{"compound": "cubic Tc2NbSb", "space_group": "Fm-3m", "method": "DFT (r2SCAN)", "ΔEf [eV atom⁻¹]": -0.26}
{"compound": "In2Sn2O5", "space_group": "C2/m", "method": "r²SCAN+rVV10", "ΔEf [eV atom⁻¹]": -1.36}
{"compound": "orthorhombic InMn6Mo2WTi2", "space_group": "Immm", "method": "DFT (r2SCAN)", "ΔEf [eV atom⁻¹]": 0.07}
{"compound": "orthorhombic RuCaBa2Sb3", "space_group": "Cmce", "method": "DFT (r2SCAN)", "ΔEf [eV atom⁻¹]": -0.84}
{"compound": "monoclinic Cu15Zr8", "space_group": "P2_1", "system": "non-spin-polarized", "method": "DFT (r2SCAN)", "ΔEf [eV atom⁻¹]": -0.10}
{"compound": "rhombohedral Cr3NiO6", "space_group": "R-3", "method": "r²SCAN+U", "ΔEf [eV atom⁻¹]": -2.03}
{"compound": "trigonal Bi2Sn5Ag3", "space_group": "P3m1", "method": "r²SCAN+rVV10", "ΔEf [eV atom⁻¹]": 0.02}
{"compound": "trigonal SnCuP", "space_group": "P-3m1", "method": "r²SCAN+rVV10", "ΔEf [eV atom⁻¹]": -0.03}